Computed values

Task: estimate the Meep, on r2SCAN result for CaHf3C2N2 in R-3m.
Answer: wire grid's extinction ratio at 193 nm 36.0 dB and wire grid's transmittance at 193 nm 25 %